Calculated properties

hybrid DFT (HSE06) gives SrCaIrAuIn₄ (#1) ((001) plane strained biaxially by +1%) a D(E) averaged from about 0.4 eV below to about 0.4 eV above EF of 0.387 states/eV per atom.